Simulation summary

- Cd3Hg2Se2Te3 (#8): BEEF-vdW calculated HOMO-LUMO gap 0.027 eV